Calculated properties

crystal & symmetry & case & theory & result \\
\hline
titanium rhodium silicide TiRhSi & Pnma & - & r²SCAN & plasma energy 2.7 eV; root mean square Fermi speed 0.22 ×10⁶ m/s; coupling weighted logarithmic mean phonon energy 20 meV; coupling weighted root mean square phonon energy 24 meV; lambda times mean square phonon energy 400 meV²; phonon energy below which half of lambda lies 19 meV \\
sodium aluminum arsenide Na$_{3}$AlAs$_{2}$ & Ibam & T/K = 300 & r²SCAN & lattice thermal conductivity (a) 1.1 W/(m K); lattice thermal conductivity (b) 1.2 W/(m K); lattice thermal conductivity (c) 1.6 W/(m K) \\
lanthanum gallium iridium oxide LaGaIrO$_{6}$ & P$\bar{3}$1c & T/K = 600 & r²SCAN & lattice thermal conductivity within one 100 nm grain (a) 1.9 W/(m K); lattice thermal conductivity within one 100 nm grain (b) 1.9 W/(m K); lattice thermal conductivity within one 100 nm grain (c) 1.5 W/(m K) \\
CuMo2SbO8 & C2/c & - & r²SCAN & rms displacement at 298 K (Cu, a) 0.089 Å; rms displacement at 298 K (Cu, b) 0.108 Å; rms displacement at 298 K (Cu, c) 0.109 Å; rms displacement at 298 K (Mo, a) 0.069 Å; rms displacement at 298 K (Mo, b) 0.072 Å; rms displacement at 298 K (Mo, c) 0.067 Å \\